1. monoclinic HfZrTiPtS8 (P2/m): rev-vdW-DF2 (remark: doubtful: the cell and its end members may not have kept one structure) alloy formation enthalpy from the P2/m parent compounds Zr2TiPtS8 and Hf2TiPtS8 0.255 meV per atom
2. Ta4V4FeCo3 (P422): r2SCAN meta-GGA volume 14 A^3/atom